DFT results

Formula  Functional  Remark  Result
trigonal Ge2Sb2Te5(0001)/hexagonal MoTe2(0001) interface  r2SCAN+rVV10 with HSE06 band edges  -  valence-band edge of Ge2Sb2Te5 above that of MoTe2 0.637 eV; conduction-band edge of Ge2Sb2Te5 above that of MoTe2 -0.239 eV
I41/amd YSi2(001) on Fm-3m TiN(100)  r2SCAN+rVV10  -  work of interfacial separation 1.21 J/m2; shortest interfacial contact distance 1.90 Å; contact potential difference (CPD) 1.76 eV
monolayer MoSSe (S side down) on Cr(110)  r2SCAN+rVV10  the sheet didn't stay whole  W_ad (unrelaxed) 2.10 J/m2; interlayer spacing at the contact 2.05 Å; contact work function 4.97 eV; vacuum level change (sheet-covered minus bare surface) -0.703 eV
orthorhombic CaB2O4(001) covered by 3C-Ag(110)  r2SCAN+rVV10  this method failed a lab check: work of separation  work of interfacial separation 0.481 J/m2